First-principles data

Compound, Space group, System, Functional, Remark, Result
AuCa, Pm3̄m, -, r²SCAN, -, calculated band gap E_g 0.00 eV
Cu₅Pt₅Sr₂, Cmmm, -, r²SCAN, -, shear modulus 52 GPa; tensile modulus 138 GPa
Nb₂SeF₁₄, P2₁/c, -, HSE06, -, calculated band gap E_g 6.95 eV
AlCdSbS, Pca2₁, -, r²SCAN, -, electronic part of the relative permittivity at the r²SCAN level 7.73
Ta₃GaO₉, Pmma, -, derived from a search for surface states (r2SCAN), the crystal distorts in a learned potential, bulk bandgap retention at the surface with a semilocal functional 92 %
Zr₃Ca₂O₈, C2/m, -, HSE06, -, net magnetization 0.00 μ_B/atom
Sr₂PoO, P4/nmm, -, r²SCAN, -, mean atomic volume 28.2 Å^3/atom
Bi₃SbTe₆, R3m, -, HSE06, -, "calculated smallest direct band-gap energy E_g,dir 0.78 eV"
Fe₂Ba₂OS₂F₂, I4/mmm, (105) face, r²SCAN, may be polar, surface energy 0.71 J m⁻²
Sc5VRu6, Cmmm, (010) surface, r²SCAN, -, surface energy 1.96 J m⁻²
W2CuAl5, P4/mmm, -, r²SCAN, -, root mean square Fermi velocity 5.07 10⁵ m/s; Drude plasma frequency for E ∥ a 1.80 eV; b-axis plasma energy ħω_p 1.80 eV; c-axis plasma frequency 2.50 eV
rhabdophane-type NdPO₄, -, -, HSE06, 4f levels left out, "calculated smallest direct band-gap energy E_g,dir 7.03 eV"
Zr5Ge3C, P63/mcm, (11-20) surface, r²SCAN, -, workfunction 4.36 eV
Sb2TeSe2, R-3m, -, optB86b-vdW, -, interlayer sliding barrier 4.61 meV/Å²
Cr8O21, P-1, -, r2SCAN+U, -, shear modulus 17 GPa; tensile modulus 43 GPa
InS, I4/mmm, neutral sulfur monovacancy, r2SCAN with the RPA's correction, -, "formation energy of a neutral vacancy of the highest-electronegativity element, including the random phase approximation correction 2.38 eV"
Sb₆O₈Se, R3̄, -, HSE06, -, E_f -1.08 eV/atom
DySbTe₃, P2/m, -, rev-vdW-DF2, -, E_f -0.73 eV/atom
chalcopyrite SnMgAs₂, -, -, HSE06, -, "calculated smallest direct band-gap energy E_g,dir 1.24 eV; calculated band-gap energy (incl. SOC) 1.16 eV"
Ba(C₂H₂O₄)(C₂O₄)·2H₂O, C2/c, -, r²SCAN, -, self-trapped hole level depth 3.49 eV; E_ST (hole) 1.40 eV
Ga₄Nb₂Y, I4/mmm, (101) face, RPBE, -, RPBE molecular adsorption energy of N₂ -0.50 eV
Au₂Na₆Cs, R3̄m, -, r2SCAN+rVV10, -, E_f -0.10 eV/atom
Ga₁₅FeSi₁₆O₄₈, P31m, (101̄0) face, r²SCAN, -, surface energy 1.35 J m⁻²
ZrSrGe₂O₇, C2, -, HSE06, -, "calculated smallest direct band-gap energy E_g,dir 5.85 eV; calculated band-gap energy (incl. SOC) 5.85 eV; ρ_calc 4.72 g/cc; E_compound − E_competing phases 0 meV per atom"
Al₈FeSi₇O₂₈, P1, -, r²SCAN, the magnetic order is undecided, net magnetization 0.09 μ_B/atom
IrMoHf₂, Fm3̄m, -, r²SCAN, the magnetic order is undecided, maximum local moment m_max 0.14 μ_B; saturation magnetisation μ_0M_s 0.03 T; absolute spin polarisation at the Fermi level 30 %; magnetic energy difference ΔE = E_other − E_FM (lowest-energy other order) 2 meV per magnetic atom
Cr₄Cu₂CaBa₄F₂₈, C2, -, r2SCAN+U, -, mean atomic volume 13.8 Å^3/atom
HfZr2C2, Fddd, (100) surface, r²SCAN, -, workfunction 3.44 eV
Ni₅Mn, Cmmm, -, r²SCAN, -, shear modulus 100 GPa; tensile modulus 257 GPa
Co₇Fe₉, Pm3̄m, -, PBEsol, -, E_f -0.01 eV/atom
Ta₁₅NiZn₈N₃₂, C2, "(101) face, no spin", r²SCAN, -, surface energy 1.62 J m⁻²
Sc₂Ge₂O₇, P2₁/c, -, HSE06, -, "calculated smallest direct band-gap energy E_g,dir 5.77 eV"